Computed values

formula  symmetry  system  method  remark  result
the reaction H2O* → OH* + H* on Mo(110) precovered with 2.3 acac per nm²  -  1.75 nm² cell, acac: acetylacetonate  r2SCAN+rVV10//rev-vdW-DF2  the same calculation in rev-vdW-DF2 missed its lab check on clean surfaces' barriers; the layer has a lower arrangement that the search missed; the barrier may be too high, as the path starts above the reactants' lowest state; the clean surface's cell may differ in width  coverage-induced shift of the transition-state energy from its clean-surface value, both relative to the gas phase 0.07 eV
amorphous indium-zinc oxide (5:1 In:Zn)  -  O atom (bonded to 3 In and 1 Zn; 3.28 Å from the defect) at interstitial H (charge +1; as a hydroxyl; nearest metals Zn at 2.3 Å, Zn at 2.3 Å, In at 2.5 Å, In at 2.6 Å and In at 2.7 Å)  r²SCAN  not checked against measurements; a learned potential made the glass; without the cell's charged background, about 0.2 eV higher per unit of positive charge; with the core hole its sign may differ  initial-state O 1s core-level shift (CLS) from the mean O binding energy in the defect-free film 0.38 eV; initial-state chemical shift of the O 1s XPS binding energy from the same atom's defect-free value 0.10 eV
pre-reaction complex of the gas-phase protolysis RhCl3 + CH3C(O)OH → Rh(CH3C(O)O)Cl2 + HCl  -  singlet  PW6B95-D3(BJ)//ωB97X-D3(BJ)  not checked against measurements; a ground state's spin is unsure  enthalpy at 298 K with respect to the infinitely separated reactants -114.1 kJ mol⁻¹
aqueous cleavage of the Si-O bond of Si(OH)3-OC(O)CH3 (a cluster model of deposited SiO2) by water (helped by H3PO4)  -  3 further explicit waters, etchant at 1 mol/L, associative path  ωB97M-V/SMD//B3LYP-D4  this method missed its lab check  gas-phase electronic contribution to the activation free energy at 25 °C -73.5 kJ mol⁻¹; continuum solvation contribution to the Gibbs energy of activation at 25 °C 57.6 kJ mol⁻¹; ΔZPE term of the free-energy barrier ΔG‡ at 25 °C 8.5 kJ mol⁻¹; thermal enthalpy contribution to the Gibbs free energy of activation at 25 °C -4.9 kJ mol⁻¹; activation entropy term −TΔS‡ at 25 °C 64.0 kJ mol⁻¹
ordered Hf0.5Zr0.5O2  No. 7  W_Hf-Y_Zr pair, an ordered alloy, in its lowest form at each charge  HSE06  not checked against measurements  V_rel (q = 0) 2.3 Å3
In–O bond-breaking reaction between HF2⁻ and In(OH)2(H2O)-OSi(OH)3 (indium silicate in the cluster approximation) under aqueous conditions  -  3 further explicit waters, etchant at 1 mol/L, a path on which the metal first binds the new group  ωB97M-V/SMD//B3LYP-D4  this method missed its lab check; includes the metal's uptake of water; the metal may hold too few waters; forms with a further bridge, which can be much lower, were left out  E_rel(Int3) vs. separated reactants, bond unbroken, new non-aqua group on the metal -130.3 kJ mol⁻¹; electronic energy of the fourth saddle point (In–O dissociation step) relative to the separated-reactant asymptote -119.9 kJ mol⁻¹; ΔE_elec of the product complex vs. separated reactants -139.5 kJ mol⁻¹
SiH3CH3 adsorbed on the Ru/Si-terminated (110) facet of RuSi with CsCl-type structure at an Si precoverage of 14.4 per nm²  -  0.97 nm² cell  rev-vdW-DF2  -  C–H bond length in the adsorbate 1.10 Å; C–Si bond length in the adsorbate 1.88 Å; max. Si-H bond length (adsorbate) 1.50 Å
baddeleyite-type hafnium(IV) oxide  -  Ba_Hf-Ti_Hf pair, charge -3, spin 1/2, about C1 symmetry, nucleus: Ti with 6 O at 1.83 to 2.24 Å, part of the defect and with the most spin  r2SCAN on HSE06 geometries  not checked against measurements; the sign means little, as η is near 1  ⁴⁷Ti quadrupolar coupling constant 16.8 MHz
θ-Al2O3  C2/m  vacancy of O next to a vacancy of O, charge +1, spin 1/2, on the O site with 3 Al at a mean 1.83 Å and the O site with 3 Al at a mean 1.79 Å, about C1 symmetry  PBEsol on HSE06 geometries  this charge is never the stable one  total spin population on the Al atoms 0.70 electrons; total spin population on the O atoms 0.30 electrons
amorphous gallium-zinc oxide (2:1 Ga:Zn)  -  O atom (bonded to 1 Ga and 2 Zn; 2.53 Å from the defect) at an O vacancy with one H 2.5 Å away (charge -1; as H on metal; the missing O was bonded to 2 Ga and 2 Zn; the metals nearest to the vacant site are Zn at 1.6 Å, Ga at 2.1 Å, Ga at 2.2 Å, Zn at 2.4 Å and Ga at 3.6 Å)  r²SCAN  such values missed their lab check; a learned potential made the glass; metals trap two of the electrons  C_Q (e²qQ/h) of ¹⁷O 5.23 MHz; electric field gradient asymmetry parameter 0.85
reaction HfI4* + Si* → HfI3* + SiI* on Si-terminated HfSi(210) (axes b < c < a)  -  -  harmonic transition-state theory on r2SCAN+rVV10//rev-vdW-DF2  the same calculation in rev-vdW-DF2 missed its lab check on barriers  log10 of the forward rate constant in site⁻¹ s⁻¹ at 200 °C and unit coverages 5.4; log10 of the forward rate constant in site⁻¹ s⁻¹ at 300 °C and unit coverages 6.5; log10 of the forward rate constant in site⁻¹ s⁻¹ at 400 °C and unit coverages 7.4; lg(k_rev/s⁻¹) at 300 °C, site-normalised, unit coverages 10.8
reaction Ni(CH2CHCH2)(Cp)* + H* → Ni(Cp)* + CH3CHCH2* on Ni-terminated δ-Ni2Si(100) (axes b < a < c)  -  -  harmonic transition-state theory on rev-vdW-DF2  this method missed its lab check on barriers; an adsorbate's ring lies on the surface, and has nearly left its metal; only an estimate, as no saddle converged  log10 of the forward rate constant in site⁻¹ s⁻¹ at 200 °C and unit coverages 5.0; log10 of the forward rate constant in site⁻¹ s⁻¹ at 300 °C and unit coverages 6.5; log10 of the forward rate constant in site⁻¹ s⁻¹ at 400 °C and unit coverages 7.5
bare VN(100)  -  recoil ejection of N from the surface, kick along the outward normal to the N atom, which has 5 N-V bonds to the surface and lies 0.09 Å below the highest atom, 0.67 nm² cell at 0 K, one trajectory after a recoil of 8.088 eV  r2SCAN molecular dynamics  -  force on nitrogen directed back towards the surface at 5.2 fs 2.92 eV/Å; force on nitrogen directed back towards the surface at 10.95 fs 4.37 eV/Å; force on nitrogen directed back towards the surface at 16.74 fs 4.20 eV/Å; force on nitrogen directed back towards the surface at 26.14 fs 2.33 eV/Å; force on nitrogen directed back towards the surface at 39.63 fs 0.86 eV/Å; force on nitrogen directed back towards the surface at 56.33 fs 0.34 eV/Å
gas-phase oxidative addition Ru(dmbd)(CO)2 + GeH4 → RuH(GeH3)(dmbd)(CO)2  -  dmbd: 2,3-dimethylbutadiene  collision theory for hard spheres 5 Å across  not checked against measurements; no saddle was found, and the real rate may be far lower; may be far slower at low pressure  upper bound on log10 k_HPL at 100 °C (k in cm³/molecule/s) -9.5; upper bound on log10 k_HPL at 200 °C (k in cm³/molecule/s) -9.5; upper bound on log10 k_HPL at 300 °C (k in cm³/molecule/s) -9.4; upper bound on log10 k_HPL at 400 °C (k in cm³/molecule/s) -9.4
α-In2Se3-type monolayer In2S2Se (S-In-Se-In-S, bottom to top)  -  in a form with sixfold metals and the middle anion centred (AbCaB), on its own relaxed lattice  r²SCAN  not checked against measurements  total energy minus that of the polar structure -15.40 meV per 5-atom cell
gas-phase dissociative ionization e⁻ + La(OH)(OEt)2 → La(OEt)2 + OH⁺ + 2 e⁻  -  -  CCSD(T)//ωB97X-D3(BJ)  not checked against measurements  thermochemical threshold Eth(0 K) 18.06 eV
a-In–Ga–Zn–O with cation ratio In:Ga:Zn = 1:2:1  -  O atom (bonded to 1 In and 2 Ga; 3.87 Å from the defect) at interstitial H (charge -1; as a hydroxyl; nearest metals Ga at 2.2 Å, Zn at 2.4 Å, Zn at 2.5 Å, Ga at 2.5 Å and Zn at 2.6 Å)  LAK on r2SCAN geometries  such values missed their lab check; a learned potential made the glass; metals trap two of the electrons, and in HSE06 such forms are almost never as stable as charge +1; includes a lasting rearrangement of the glass  C_Q (e²qQ/h) of ¹⁷O 4.71 MHz
a-In–Ga–Zn–O with cation ratio In:Ga:Zn = 5:1:6  -  Zn atom (bonded to 4 O; 3.48 Å from the defect) at interstitial H (charge -1; as H on metal; nearest metals Zn at 1.7 Å, In at 1.9 Å, Zn at 2.2 Å, Zn at 3.3 Å and Zn at 3.3 Å)  HSE06 on r2SCAN geometries  such values missed their lab check; a learned potential made the glass; usually not the lowest form at this charge  QCC C_Q for Zn-67 21.9 MHz
tetragonal HfSiO4 (hafnium(IV) silicate)  No. 141  Pt_Hf center  DD-RSH-CAM  spin-orbit coupling matters here, and is left out; less sure for a partly filled d or f shell  (+1/0) CTL above the VBM 1.91 eV; (+1/0) CTL below the CBM 6.98 eV; (0/-1) CTL above the VBM 3.57 eV; (0/-1) CTL below the CBM 5.32 eV; (-1/-2) CTL above the VBM 4.99 eV; (-1/-2) CTL below the CBM 3.91 eV
a-In–Ga–Zn–O with cation ratio In:Ga:Zn = 3:2:1  -  Ga atom (bonded to 4 O; 3.56 Å from the defect) at an O vacancy (charge +2; the missing O was bonded to 1 In and 2 Ga; nearest metals In at 2.3 Å, Ga at 2.3 Å, Ga at 2.4 Å, In at 2.9 Å and In at 3.4 Å)  r²SCAN  such values missed their lab check; a learned potential made the glass; includes a lasting rearrangement of the glass  quadrupole interaction constant C_Q of the ⁷¹Ga nucleus -17.6 MHz; electric field gradient asymmetry parameter 0.77
single Ir adatom at an A step (with a square microfacet) of Re(0001)  -  -  transition-state theory on r2SCAN+rVV10  this method missed its lab check on barriers  rate constant k(25 °C) per path for descent of the step by hopping 1.2e-05 s⁻¹; rate constant k(100 °C) per path for descent of the step by hopping 0.036 s⁻¹; rate constant k(250 °C) per path for descent of the step by hopping 350 s⁻¹; rate constant k(400 °C) per path for descent of the step by hopping 56000 s⁻¹
hydroxylated β-Ga2O3(010) surface (5.8 terminal OH nm⁻², 5.8 bridging OH nm⁻²)  -  reaction O-GaEt2* + O3 → O-GaEt(OOOEt)* (oxidant's insertion; following O-H* + GaEt3 → O-GaEt2* + C2H6; the grafted Ga is bonded to one O and one OH of the surface), 1.37 nm² cell  rev-vdW-DF2//r2SCAN+rVV10  not checked against measurements; an electron probably moves on adsorption; its electronic state is in doubt; the surface has already gained unpaired spins  adsorption energy before reaction, E(adsorbed) − E(separated) -0.93 eV
adsorbate-free AlAs(110)  -  neutral S atom on As's site, 1.36 nm² cell  r2SCAN+rVV10  this method missed its lab check; may include the trapping of the dopant's carrier  total-energy difference E_surface layer − E_6th layer -0.83 eV; segregation energy from the sixth atomic layer to the second atomic layer, negative if favourable -0.20 eV; E_seg(6→3), negative = favourable -0.31 eV; energy change on moving the atom from the sixth to the fourth layer -0.24 eV
wurtzite AlN  P63mc  interstitial N next to interstitial N, charge -1, spin 1/2, about C1 symmetry, nucleus: Al with 5 N at 1.90 to 2.00 Å, 1.91 Å from the atom with the most spin  PBEsol on HSE06 geometries  the sign means little, as η is near 1  quadrupole coupling constant CQ(²⁷Al) -9.76 MHz